First-principles data

Calculations on a Si atom (in SiH3; bonded to 3 H, and to Cl of the surface) of reacted Si2H6 (split into ClH3Si (with Cl from the slab, with no bond to the surface) and SiH3 (on Si)) on Cl–Si(100)(2×1) with one Si–Cl bond per dimer atom (surface coverage 0.85 nm⁻²) with r2SCAN on r2SCAN+rVV10 geometries (remark: other products may be lower) yield a ground-state partial charge on Si from Bader analysis of 2.68 e, a Bader charge on core-ionised Si, counting the hole's positive charge of 1.87 e and a gain in QTAIM electron population of the adsorbate due to the core hole (exaggerates the charge transfer) of 0.58.